When TiAu4Ag [C2/m] (on the lattice of HfAu4Ag) is calculated with DFT-PBEsol, the average DOS within approximately ±0.2 eV of the Fermi level is 0.667 states/eV per atom, the direction-averaged Drude plasma frequency is 4.459 eV and the ⟨ρλ⟩ (orientational average) is 12.08 10⁻¹⁶ Ω m².
When tetragonal Mo5Ti2Ta [I4/mmm, tetragonal] is calculated with DFT-PBEsol, the bulk modulus is 220 GPa.
When tetragonal MoCs2OF5 [I4mm, tetragonal] ((001) biaxial strain, ε = -1.2%) is calculated with DFT-r2SCAN (remark: without LO-TO splitting), the maximum zone-center phonon frequency (no LO-TO splitting) is 953 cm^-1.
When monoclinic Cs2FrI3Br6 [C2/m, monoclinic] is calculated with DFT-PBEsol, the ΔH_f is -1.17 eV atom⁻¹.
We ran DFT-HSE06 on orthorhombic Lu3LaTe4F4 [Imm2, orthorhombic] and found that its theoretical energy gap is 1.61 eV.
We ran DFT-r2SCAN on orthorhombic TiHfB4 [Immm, orthorhombic] and found that its mean atomic volume is 9.3 Å³ per atom.
We ran r2SCAN+D3(BJ) on trigonal Zr2PtS3Se3 [P3m1, trigonal] and found that its conduction-band effective mass is 0.58 m0.
When Ca2RhLiN [P4/mmm] is calculated with r2SCAN+D3(BJ)-ATM, the average DOS within approximately ±0.2 eV of the Fermi level is 0.482 states/eV per atom.
When tetragonal Al2BP2As [I-4m2, tetragonal] (-1% [100] uniaxial strain) is calculated with DFT-r2SCAN, the lowest ω_opt(Γ) (< 0 if imaginary) is 106.3 cm^-1, the directionally averaged lattice thermal conductivity κ_L at 300 K is 31.84 W/(m·K), the lattice thermal conductivity perpendicular to the c axis at 300 K is 37.11 W/(m·K) and the mean phonon thermal conductivity κ_ph at 300 K, excluding phonon-isotope scattering is 32.01 W/(m·K).
When orthorhombic Mg2OS [Pmmn, orthorhombic] (6 GPa) is calculated with vdW-DF2, the theoretical energy gap is 3.34 eV.
We ran DFT-HSE06 on orthorhombic Ge5Si2C [Cmm2, orthorhombic] and found that its theoretical energy gap is 0.00 eV.
When orthorhombic Al2In2N3As [Pmm2, orthorhombic] is calculated with DFT-r2SCAN, the mean atomic volume is 15.3 Å³ per atom.